Calculated properties

[r²SCAN] SnSi4Ge2C in Cm, no. 8, biaxial ε∥ = -3%, (001) plane (remark: doubtful): lowest Γ-point phonon frequency excluding acoustic modes (imaginary reported as negative) = 56.91 1/cm
[GGA-PBEsol] LuAuOS in Cmme, no. 67: lowest Γ-point phonon frequency excluding acoustic modes (imaginary reported as negative) = 25.01 1/cm
[PET-MAD-S 1.6 (machine-learned potential)] BaCu2GeS3Se in P1: lowest Γ-point phonon frequency excluding acoustic modes (imaginary reported as negative) = 21.55 1/cm
[GGA-PBEsol] ScAuO in P4/nmm: lowest Γ-point phonon frequency excluding acoustic modes (imaginary reported as negative) = 54.26 1/cm
[GGA-PBEsol] beryllium telluride in P4_2/mnm, no. 136: lowest Γ-point phonon frequency excluding acoustic modes (imaginary reported as negative) = 21.20 1/cm, Tr(κL)/3 at room temperature = 26.00 W m-1 K-1, lattice thermal conductivity κ⊥ (normal to c) at room temperature = 20.39 W m-1 K-1, κL,c(300 K) = 37.22 W m-1 K-1, mean κ_lat of the monoisotopic crystal at room temperature = 31.06 W m-1 K-1
[GGA-PBEsol] Ba2InSn3 in Cm: lowest Γ-point phonon frequency excluding acoustic modes (imaginary reported as negative) = 47.69 1/cm, λep = 0.963, mean free path of electrons at room temperature = 2.598 nm
[r²SCAN+D3(BJ)] TiSnPtS6 in P3m1, no. 156, +1.8% [1-100]/[11-20] shear strain: lowest Γ-point phonon frequency excluding acoustic modes (imaginary reported as negative) = 23.09 1/cm
[r²SCAN] ordered ZnGa0.5Al0.5 in C2/m, no. 12: lowest Γ-point phonon frequency excluding acoustic modes (imaginary reported as negative) = 69.85 1/cm
[HSE06] NiAlGe in F-43m, no. 216, P = 4 GPa: lowest Γ-point phonon frequency excluding acoustic modes (imaginary reported as negative) = 224.4 1/cm
[GFN1-xTB (tight binding)] TaPt8 in I4/mmm, no. 139, +1.6% [100] uniaxial strain: lowest Γ-point phonon frequency excluding acoustic modes (imaginary reported as negative) = 65.19 1/cm
[PET-MAD-S 1.6 (machine-learned potential)] RbSbTe2 in R3m, no. 160: lowest Γ-point phonon frequency excluding acoustic modes (imaginary reported as negative) = 42.76 1/cm
[LDA] Sc2SiGeS6 in R3: lowest Γ-point phonon frequency excluding acoustic modes (imaginary reported as negative) = 108.7 1/cm
[HSE06] WMnNiAl in F-43m, +3% shear strain between [001] and [110]: lowest Γ-point phonon frequency excluding acoustic modes (imaginary reported as negative) = 159.8 1/cm
[GGA-PBEsol] Ba4SbTe2Cl in I4/mmm: lowest Γ-point phonon frequency excluding acoustic modes (imaginary reported as negative) = 32.47 1/cm
[BEEF-vdW] SrPdH2 in R-3m: lowest Γ-point phonon frequency excluding acoustic modes (imaginary reported as negative) = 85.91 1/cm
[HSE06] lithium metazirconate in Cmmm, no. 65: lowest Γ-point phonon frequency excluding acoustic modes (imaginary reported as negative) = 224.5 1/cm